* (110) MgCd$_{4}$O$_{5}$ surface (I4/mmm), film thickness 6.9 Å: PBEsol E$_{vac}$ − E$_{VBM}$ 4.75 eV
* (10$\bar{1}$0) Ba$_{2}$Ag surface (P$\bar{3}$m1), film thickness 16.4 Å: SevenNet-l3i5 (machine-learned potential) surface energy σ 0.19 J/m²
* FeRhNi2 (I4/mmm): PBEsol+DMFT largest paramagnetic-state d-shell local moment at long times 2.521 Bohr magnetons, maximum instantaneous local moment of a d shell 2.768 Bohr magnetons
* Zn$_{4}$S$_{2}$SeTe (Pmm2), neutral sulfur vacancy, 32-atom supercell, elemental reference states: PBEsol energy of formation 3.62 eV